formula & symmetry & functional & result \\
\hline
BaMnS3 & P63/mmc & r2SCAN meta-GGA & enthalpy of formation -1.48 eV atom⁻¹ \\
La1 Mg1 Sr2 & #99 & r2SCAN meta-GGA & volume-normalised absorption cross-section of a small spherical particle in water over 400–700 nm 38 μm²/μm³; volume-normalised absorption cross-section of a small spherical particle in water over 700–1350 nm 5.9 μm²/μm³ \\